DFT results

Task: estimate the MACE-MPA-0+D3(BJ) (machine-learned potential) result for the (010) surface of BaPbHgO2Br2 (Cm) (6.2 Å thick film).
Answer: E_surf 0.5 J/m2

Task: estimate the rev-vdW-DF2 result for the (11-20) surface of AlBiS2 (R-3m) (10.5 Å film) (remark: doubtful: it includes the strain energy of another functional's geometry).
Answer: E_surf 0.6 J/m2

Task: estimate the r2SCAN+rVV10 result for the (010) surface of LiO (Pnma) (9.8 Å film).
Answer: E_surf 0.9 J/m2

Q: What does r2SCAN+SOC give for the (100) surface of ZrPd2Au (I4/mmm) (4.0 Å thick film) (remark: doubtful: it includes the strain energy of another functional's geometry)?
A: The E_surf is 1.9 J/m2.

Task: estimate the revTPSS result for the (100) surface of stishovite (SiO2) (P42/mnm) (4.2 Å film) (remark: doubtful: it includes the strain energy of another functional's geometry).
Answer: E_surf 1.2 J/m2
In the lab, SiO2 (amorphous) shows a mean surface energy of 0.26 J/m² (siloxane (Si-O-Si) surface).

Q: What does LDA give for the (110) surface of CuAlGe (F-43m) (4.1 Å film) (remark: doubtful: it includes the strain energy of another functional's geometry)?
A: The E_surf is 1.2 J/m2.

Q: What does HSE06 give for the (100) surface of BaLaNO (Pca2_1) (7.4 Å thick film)?
A: The E_surf is 0.6 J/m2.

Q: What does WC give for the (010) surface of HfFeB4 (Cmmm) (9.0 Å thick film) (remark: doubtful: it includes the strain energy of another functional's geometry)?
A: The E_surf is 3.3 J/m2.

Task: estimate the r2SCAN result for the (100) surface of AgCu2Al2 (P4/mbm) (3.6 Å thick film).
Answer: E_surf 1.2 J/m2

Q: What does HISS+SOC give for the (10-10) surface of Pb5CdS6 (P-3m1) (3.6 Å thick film) (remark: doubtful: it includes the strain energy of another functional's geometry)?
A: The E_surf is 0.4 J/m2.

Q: What does r2SCAN+SOC give for the (010) surface of Cd2ZnSeTe2 (Cmc2_1) (3.8 Å thick film) (remark: doubtful: it includes the strain energy of another functional's geometry)?
A: The E_surf is 0.2 J/m2.

Q: What does PBEsol give for the (100) surface of LaPd2Ga2 (P4/nmm) (8.8 Å film)?
A: The E_surf is 1.2 J/m2.

Task: estimate the PET-OMAD-S (machine-learned potential) result for the (110) surface of In8Se (I4/mmm) (16.0 Å film).
Answer: E_surf 0.3 J/m2

Task: estimate the LDA result for the (010) surface of MgHg4SeTe4 (Imm2) (9.1 Å thick film) (remark: doubtful: it includes the strain energy of another functional's geometry).
Answer: E_surf 0.4 J/m2

Task: estimate the SevenNet-l3i5 (machine-learned potential) result for the (11-20) surface of Nb3TiC2Ge2 (P3m1) (7.9 Å thick film).
Answer: E_surf 2.0 J/m2

Q: What does mBEEF give for the (010) surface of ThZrTiO6 (Cm) (7.8 Å thick film) (remark: doubtful: it includes the strain energy of another functional's geometry)?
A: The E_surf is 0.9 J/m2.

Task: estimate the HISS result for the (010) surface of Na3Sr2CaSb2Bi (Amm2) (13.9 Å thick film) (remark: doubtful: it includes the strain energy of another functional's geometry).
Answer: E_surf 0.6 J/m2

Task: estimate the PBEsol result for the (100) surface of Sr4Sb2O (I4mm) (4.9 Å thick film).
Answer: E_surf 0.6 J/m2

Q: What does r2SCAN give for the (001) surface of InTaO4 (C2/m) (19.9 Å thick film)?
A: The E_surf is 1.2 J/m2.

Q: What does optB88-vdW give for the (100) surface of HfTi2Al2 (P4/mbm) (14.7 Å film) (remark: doubtful: it includes the strain energy of another functional's geometry)?
A: The E_surf is 2.1 J/m2.

Q: What does HSE06 give for the (110) surface of Co3Al (Fm-3m) (5.9 Å film) (remark: doubtful: it includes the strain energy of another functional's geometry)?
A: The E_surf is 1.9 J/m2.

Task: estimate the r2SCAN result for the (11-20) surface of BaSrPBr (R3m) (4.5 Å film).
Answer: E_surf 0.6 J/m2

Q: What does r2SCAN+D3(BJ)-ATM give for the (100) surface of Ag2InGaTe4 (I-42m) (15.7 Å thick film) (remark: doubtful: it includes the strain energy of another functional's geometry)?
A: The E_surf is 0.6 J/m2.

Task: estimate the PBEsol result for the (10-10) surface of Mg3La3Ir2Au (P-62m) (13.1 Å thick film).
Answer: E_surf 1.0 J/m2